{"formula": "H* on chd-precovered Ru(10-15) (1.8 chd nm⁻²)", "case": "1.69 nm² cell, chd: 1,3-cyclohexadiene", "xc": "rev-vdW-DF2", "shortest bond from adsorbate H to surface Ru [Å]": 1.87}